Computed values

crystal; case; method; remark; result
thermal ALD cycle MoO2Br2 → purge → Si2Cl6 → purge → H2 → purge for MoSi2 on Si-terminated MoSi2(112) of the tetragonal phase; doses: 10 Pa for 2 s then 100 Pa for 10 s then 100 Pa for 10 s, with 5 s purges; a mean-field microkinetic model on r²SCAN+rVV10//rev-vdW-DF2 (worse than guessing on published processes); "this model missed its lab check; some by-products' volatility is assumed; saturation is unsure, as dense layers rebuild the surface; no growth of MoSi2, with solid SiO2 favoured; that may be false, as this functional puts deposition too far uphill"; "net Mo deposition per ALD cycle at 100 °C 0.00 atoms/nm²; net Si deposition per ALD cycle at 100 °C 0.00 atoms/nm²; net Mo deposition per ALD cycle at 200 °C 0.00 atoms/nm²; net Si deposition per ALD cycle at 200 °C 0.00 atoms/nm²; net Mo deposition per ALD cycle at 300 °C 0.00 atoms/nm²; net Si deposition per ALD cycle at 300 °C 0.00 atoms/nm²"
thermal ALD of Mo3Si on Si-terminated Mo3Si(110) from MoF6, then SiH2Cl2; doses: 10 Pa for 2 s then 100 Pa for 10 s, with 5 s purges; a mean-field microkinetic model on r²SCAN+rVV10//rev-vdW-DF2 (worse than guessing on published processes); "this model missed its lab check; some by-products' volatility is assumed; saturation is unsure, as dense layers rebuild the surface; self-limited growth, off the film's composition; the amount may depend on the film's assumed reach"; "net Mo deposition per ALD cycle at 300 °C 11 atoms/nm²; net Si deposition per ALD cycle at 300 °C 22 atoms/nm²; net Mo deposition per ALD cycle at 400 °C 14 atoms/nm²; net Si deposition per ALD cycle at 400 °C 29 atoms/nm²"
thermal ALD cycle MoO2Br2 / purge / N2H4 / purge for Mo on Mo(321); doses: 10 Pa for 2 s then 100 Pa for 10 s, with 5 s purges; a mean-field microkinetic model on optB88-vdW//rev-vdW-DF2 (worse than guessing on published processes); "this model missed its lab check; every site acts as a step edge in the model; saturation is unsure, as dense layers rebuild the surface; no growth of Mo, with solid MoN favoured; that may be false, as this functional puts deposition too far uphill; not yet steady"; net Mo deposition per ALD cycle at 200 °C 0.0072 atoms/nm²